Computed values

r2SCAN+rVV10 run on clean RuAl(110), surface Ru atom (bonded to 6 Al and 4 Ru, and to P of the adsorbate; level with the adsorbate-free surface's top heavy atom; one of 2 alike) beside reacted PCl3 (split into P (on Al and Ru) and 3 × Cl (on Al and Ru)), coverage 1.00 per nm² (remark: other products may be lower) finished: distance from Ru to its nearest bonded Al neighbour = 2.56 angstrom, longest Ru–Al bond length = 2.64 angstrom, shortest Ru–Ru bond length = 2.87 angstrom, maximum Ru–Ru bond length = 3.10 angstrom, bond length between surface Ru and adsorbate P = 2.20 angstrom